Simulation summary

- NiSi2 (Fm-3m), interstitial F, most stable site, F next to 8 Si and 6 Ni: r²SCAN lowest of the three local vibrational mode energies of F (host atoms fixed) 26 meV, F vibrational energy ħω (middle of three modes, frozen host lattice) 26 meV, highest of the three localised-mode energies of fluorine (frozen host) 26 meV